First-principles data

Crystal & Space group & Method & Result \\
\hline
CaCuP2O7 & P-1 & r2SCAN & nearest neighbours (P–O) 1.50 Å; nearest neighbours (Cu–O) 1.93 Å; nearest neighbours (Ca–O) 2.31 Å \\
orthorhombic FeRuIr$_{2}$ & Pmmm & r2SCAN & nearest neighbours (Ir–Ir) 2.65 Å; nearest neighbours (Fe–Ir) 2.66 Å; nearest neighbours (Ru–Ir) 2.68 Å \\
orthorhombic RbCuPuS$_{3}$ & Cmcm & r²SCAN+rVV10 & nearest neighbours (Cu–S) 2.29 Å; nearest neighbours (Pu–S) 2.69 Å; nearest neighbours (Rb–S) 3.31 Å \\
NaLaNb4O12 & I4/mmm & r2SCAN & nearest neighbours (Nb–O) 1.91 Å; nearest neighbours (La–O) 2.65 Å; nearest neighbours (Na–O) 2.71 Å \\
orthorhombic NiPt$_{3}$Al$_{2}$ & Cmmm & r2SCAN & nearest neighbours (Pt–Al) 2.59 Å; nearest neighbours (Ni–Pt) 2.64 Å \\
NaLi2CuBr4 & I-42m & r²SCAN+rVV10 & nearest neighbours (Cu–Br) 2.45 Å; nearest neighbours (Li–Br) 2.53 Å; nearest neighbours (Na–Br) 2.78 Å \\
monoclinic BaZrSi$_{2}$O$_{7}$ & P2$_{1}$/c & r2SCAN & nearest neighbours (Si–O) 1.61 Å; nearest neighbours (Zr–O) 2.03 Å; nearest neighbours (Ba–O) 2.66 Å \\
monoclinic Fe$_{5}$Co & C2/m & r2SCAN & nearest neighbours (Fe–Co) 2.44 Å; nearest neighbours (Fe–Fe) 2.46 Å \\
orthorhombic Sc$_{12}$FeIn$_{3}$ & Cmmm & r2SCAN & nearest neighbours (Sc–Fe) 2.97 Å; nearest neighbours (Sc–Sc) 2.98 Å; nearest neighbours (Sc–In) 3.16 Å \\
ZnBeCr4S8 & F-43m & r2SCAN & nearest neighbours (Be–S) 2.17 Å; nearest neighbours (Zn–S) 2.30 Å; nearest neighbours (Cr–S) 2.38 Å \\
hexagonal La$_{3}$ReO$_{6}$Cl$_{3}$ & P6$_{3}$/m & r2SCAN & nearest neighbours (Re–O) 1.92 Å; nearest neighbours (La–O) 2.44 Å; nearest neighbours (La–Cl) 2.97 Å \\
tetragonal Zr$_{5}$Ni$_{4}$Al & P4/m & r2SCAN & nearest neighbours (Ni–Ni) 2.58 Å; nearest neighbours (Zr–Ni) 2.64 Å; nearest neighbours (Ni–Al) 2.86 Å \\